Calculated properties

OH-terminated m-ZrO₂(1̄11) (4.5 bridging OH nm⁻²), surface Zr atom (bonded to 6 O, and to I of the adsorbate; 1.7 Å below the adsorbate-free surface's top heavy atom) beside reacted HI (split into I (on Zr) and H (on O)), coverage 0.75 per nm²
functional: r2SCAN+rVV10
remark: other products may be lower
distance from Zr to its nearest bonded O neighbour: 2.07 Å
distance from Zr to its farthest bonded O neighbor: 2.25 Å
interatomic distance of the Zr-I bond (substrate to adsorbate): 3.06 Å